According to HSE06 hybrid DFT, interstitial Rh in monoclinic HfO2 (P21/c) (net spin 1 μB at charge 0 and 0 μB at charge -1) (remark: one charge is never the lowest (negative U); such values missed their lab check) has a relaxation energy (charge 0, from the geometry of charge -1) of 1.20 eV and a relaxation energy (charge -1, from the geometry of charge 0) of 1.89 eV.

At the rev-vdW-DF2 level, RuO₃ on the (0001) surface of ruthenium precovered with 9.8 oxygen atoms per nm² (simulation cell of 1.02 nm² in the surface plane) (remark: this method missed its lab check on clean surfaces) shows an adsorption energy (negative if bound) of -3.29 eV and a change in adsorption energy from the clean surface (positive if weaker) of 1.64 eV.

According to HSE06 on r²SCAN geometries, an In atom (with a share of the trapped electrons; neighbours O at 2.10, 2.15, 2.21 and 2.53 Å; nearest metal In at 2.83 Å; 4.74 Å from the defect) at interstitial H (charge -1; as a hydroxyl; nearest metals Ga at 2.4 Å, In at 2.6 Å, In at 2.7 Å, In at 3.2 Å and In at 3.2 Å) in amorphous indium gallium zinc oxide with an atomic ratio of In:Ga:Zn = 2:2:1 (remark: such values missed their lab check, which had only other elements; a learned potential made the glass; metals trap two of the electrons, and in HSE06 such forms are almost never as stable as charge +1; includes a lasting rearrangement of the glass) has a quadrupole coupling C_Q of ¹¹⁵In of -310 MHz and a field-gradient asymmetry η of 0.11.

At the r2SCAN meta-GGA level, molybdenum impurity at the Σ5 (310)[001] symmetric tilt boundary in fcc copper (taking the place of copper atoms, 2.47 solute atoms per square nanometre) (remark: the functionals differ on the solute's moment) shows a magnetic moment of the Mo solute of 0.95 μB.

According to ωB97M-V//ωB97X-D3(BJ), the gas-phase dissociative ionization e⁻ + Al(iPr)Cl → AlCl⁺ + iPr + 2 e⁻ (remark: not checked against measurements) has a thermochemical threshold energy at 0 K of 10.20 eV.

At the r²SCAN+rVV10 level, the reaction Si-O + HBr → Si-Br + H-O of one molecule with one Si-O bond in porous OSG (SiCOH) with CH3/Si = 2/3 (Si₂₇C₁₈O₄₅H₅₄ cell) (in the cleavage product of one 1.64 Å bond selected for a low saddle-point energy, between the attacked Si (bonded to 3 O, 1 C) and the leaving O (bonded to 2 Si, bond angle 128°)) (remark: the glass is a bond-switching model) shows a Bader charge of the attacked Si of 3.02 e, a Bader charge of the leaving O of -1.47 e, a Bader charge of the molecule's Br of -0.71 e and a Bader charge of the transferred H of 0.66 e.

At the DD-PBE0 on HSE06 geometries level, a Li dopant on a Zn site in monoclinic InGaZnO₄ (P2/m) (Ga and Zn ordered in rows, charge +1, spin 1, about C1 symmetry, nucleus: Ga with 5 O at 1.85 to 2.10 Å, 1.98 Å from the atom with the most spin, mean of 2 alike) (remark: the isotropic part lacks core polarization) shows an isotropic ⁶⁹Ga hyperfine coupling a of -31.9 MHz and an axial ⁶⁹Ga hyperfine coupling b (A∥ = a + 2b) of -0.50 MHz.

At the r²SCAN-D4//ωB97X-D3(BJ) level, the dissociation of an isolated TiCl₄(CO) molecule into TiCl₃(CO) and Cl⁻ upon capture of a free electron (remark: not checked against measurements) shows a thermochemical threshold energy at 0 K of -0.03 eV.

At the r²SCAN+rVV10 level, titanium-doped tetragonal-phase ZrO₂ (P42/nmc), doping level 6.25% of cation sites (Zr₃₀Ti₂O₆₄ SQS supercell, one configuration, matched to the polar phase's (001) plane at -2% biaxial strain, own lowest-energy orientation) shows a density of 5.995 g/cm³ and an effective polar phonon frequency of 232 cm-1.

At the ωB97M-V without VV10//ωB97X-D3(BJ) level, gaseous V(NH2)3 (name: triamidovanadium) shows a dipole moment of 0.53 D.

At the ωB97M-V//ωB97X-D3(BJ) level, the gas-phase reaction MoOCl4 + Si(OSiH3)3 → MoOCl3 + SiCl(OSiH3)3 (second reactant: a molecular model of an E′ centre, which is a threefold Si with an unpaired electron; surface modeled: silica) (remark: not checked against measurements) shows a reaction enthalpy at 298 K of -330.4 kJ/mol, a Gibbs energy of reaction at 100 °C and 1 bar of -337.5 kJ/mol, a Gibbs energy of reaction at 200 °C and 1 bar of -339.2 kJ/mol, a Gibbs energy of reaction at 300 °C and 1 bar of -340.8 kJ/mol and a Gibbs energy of reaction at 400 °C and 1 bar of -342.3 kJ/mol.

According to HSE06-D3//r²SCAN+rVV10, XeF₂ adsorption on Si₀.₅Ge₀.₅(100), each dimer OH-terminated at Si and H-terminated at Ge, in an alternating (zigzag) arrangement along the row (coverage 0.82 per nm², reacted: split into Xe (unbound), F (on Ge) and F (on Si), 2 Xe-F bonds opened) (remark: not checked against measurements; one random arrangement of the alloy; other products may be lower) has a reactive adsorption energy from the gas (negative if exothermic) of -6.45 eV.

At the LAK + Boltzmann transport with a constant mean free path level, cubic CaPtSi (P2₁3) (DFT-r2SCAN optimised crystal structure) (remark: not checked against measurements) shows a transverse orbital magnetoresistance Δρ/ρ (averaged over three axes, with field times mean free path at 100 T nm) of 0.87 %, a transverse orbital magnetoresistance Δρ/ρ (averaged over three axes, with field times mean free path at 1000 T nm) of 40 %, a longitudinal orbital magnetoresistance Δρ/ρ (averaged over three axes, with field times mean free path at 100 T nm) of 0.38 % and a longitudinal orbital magnetoresistance Δρ/ρ (averaged over three axes, with field times mean free path at 1000 T nm) of 7.7 %.

At the r2SCAN meta-GGA level, C substituting for Si at the (101) twin boundary in MnP-type NiSi (substituting on the most compressed Si site, one solute atom per 1.01 nm²) (remark: not checked against measurements) shows a segregation energy from a substitutional site in bulk NiSi (negative if bound) of -0.35 eV.

At the DFT-LDA level, wurtzite Al0.75Sc0.25N with Zn on 8.33% of the cation sites and Hf on 8.33% of the cation sites (stress-free, one quasi-random Al28Sc12Hf4Zn4N48 cell) (remark: the same calculation in HSE06 missed its lab check) shows a calculated band gap (counting any defect levels) of 2.12 eV.

At the r²SCAN on r²SCAN+rVV10 geometries level, a W atom (bonded to 6 C, and to Si of the surface) of intact adsorbed W(CO)6 on pristine C54 TiSi₂(001) (adsorbed at a surface density of 0.64 × 10¹⁴ per cm²) (remark: the thin slab distorts; the surface is metastable, as it has a lower form; at best metastable, as a reacted form is lower) shows a Bader charge of W (ground state) of 1.42 e, a Bader charge of W (with the core hole, counting its charge) of 1.11 e and an adsorbate's gain of Bader electrons with the core hole (which overstates the charge transfer) of 0.80.

At the CCSD(T)//ωB97X-D3(BJ) level, the gas-phase ion-pair formation e⁻ + GaMeBr → GaBr⁻ + CH3⁺ + e⁻ (remark: not checked against measurements) shows a thermochemical threshold energy at 0 K of 10.33 eV.

According to rev-vdW-DF2, the reaction Ni(Cp)* → Ni(cyclo[CCHCHCHCH])* + H* on Al/Ni-terminated NiAl(110) precovered with 3.2 I per nm² (simulation cell of 0.94 nm² in the surface plane) (remark: this method missed its lab check on clean surfaces' barriers; the barrier may be too high, as the path starts above the reactants' lowest state; it binds differently on the clean surface) has an energy of the transition state less that on the clean surface, both relative to the gas of -0.06 eV.

At the B2GP-PLYP-D3(BJ)//ωB97X-D3(BJ) level, the gas-phase dissociation ZrCl2(NMe2) → ZrCl2 + NMe2 (remark: not checked against measurements) shows a bond dissociation energy at 0 K of 4.23 eV.

According to ωB97M-V//ωB97X-D3(BJ), the ligand-exchange pathway from ReCl₅ + Si₂H₆ to ReHCl₄ + SiH₃SiH₂Cl in the gas phase (remark: not checked against measurements; strong spin-orbit coupling is left out) has an activation enthalpy at 298 K (from separated reactants, triplet path) of 37.5 kJ/mol.

At the PBEsol ΔSCF on HSE06 geometries level, an O atom (bonded to 2 Si at 1.62 to 1.69 Å with an angle of 126°; 3.2 Å from the defect's centre; 0.9 Å into the amorphous SiO2 from the interface) at a Si dangling bond (backed by two Si and one Ge) (charge -1; 0.6 Å into the Si0.75Ge0.25 from the interface) in a stack of SiO2 on Si0.75Ge0.25(110) strained to Si (remark: atoms' shifts narrowly missed their lab check; one small model of the interface) shows a core-level O 1s binding-energy shift (relative to the mean line inside the amorphous SiO2 without the defect) of -1.54 eV, an initial-state part of the O 1s shift (relative to the mean line inside the amorphous SiO2 without the defect) of -0.44 eV and a final-state (screening) part of the O 1s shift (relative to the mean line inside the amorphous SiO2 without the defect) of -1.10 eV.

According to r²SCAN+rVV10, Ir(111) slab, initially bare, with S surface coverage of 11.8 atoms per square nanometre (lateral cell area of 0.76 nm²) (remark: a rebuilt layer, which a real surface needn't reach) has a number of broken back bonds in the cell of 15.

At the r²SCAN molecular dynamics level, one impact of a neutral 12 eV He atom on adsorbate-free buckled-dimer Si(100)-p(2×2) surface (θ = 0° from the surface normal, impact parameter b = 1.79 Å (Si, top layer) and 0.84 Å (Si, depth 1.4 Å), T_slab = 0 K, depth = 0 at the topmost host atom, negative above) (remark: one trajectory, not a mean) shows a kinetic energy of the projectile (at 18.8 fs) of 6.16 eV, a kinetic energy of the projectile (at 22.6 fs) of 5.37 eV, a kinetic energy of the projectile (at 28.7 fs) of 4.42 eV, a kinetic energy of the projectile (at 35.2 fs) of 6.84 eV, a kinetic energy of the projectile (at 41.9 fs) of 8.57 eV and a kinetic energy of the projectile (at 48.2 fs) of 8.73 eV.

At the binary-encounter-Bethe (BEB) theory on Hartree-Fock orbitals with an ωB97M-V threshold level, gaseous RuO3 (name: ruthenium trioxide) (remark: not checked against measurements; Hartree-Fock's electronic state may differ from DFT's) shows an electron-impact ionization rate coefficient (Maxwellian electrons, kT = 2 eV) of 5.4e-17 m³/s, an electron-impact ionization rate coefficient (Maxwellian electrons, kT = 3 eV) of 6.1e-16 m³/s, an electron-impact ionization rate coefficient (Maxwellian electrons, kT = 5 eV) of 5.4e-15 m³/s and an electron-impact ionization rate coefficient (Maxwellian electrons, kT = 10 eV) of 3.6e-14 m³/s.